Computed values

cubic niobium [Im-3m], unsupported (110) film with a thickness of 0.23 nm, made, 1 atom thick, at 300 K, current in the [1-1-1] direction by PBEsol on rescaled r2SCAN geometries (remark: not checked against measurements) → width-normalized ballistic conductance at ΔE_F = -0.2 eV 6.83 G₀/nm, width-normalized ballistic conductance at ΔE_F = -0.1 eV 7.11 G₀/nm, width-normalized ballistic conductance at ΔE_F = +0.1 eV 7.76 G₀/nm, width-normalized ballistic conductance at ΔE_F = +0.2 eV 7.95 G₀/nm
hexagonal ruthenium [P63/mmc], unsupported (10-10) film with a thickness of 3.05 nm, made, 26-atomic-layer slab, Ru termination on both sides, each cut 0.78 Å above the adjacent layer, 300 K, current ∥ [0001] by PBEsol on rescaled r2SCAN geometries (remark: not checked against measurements; functionals differ widely on its moments) → ballistic conductance divided by width (G_b/W) 46.3 G₀/nm, ballistic conductance per unit cross-sectional area 1.18 ×10¹⁵ S/m², ballistic conductance per unit area relative to bulk 0.699, conductivity relative to bulk at the same constant relaxation time 0.501, G↑/(G↑ + G↓) in the ballistic limit (↑ = majority spin) 51 %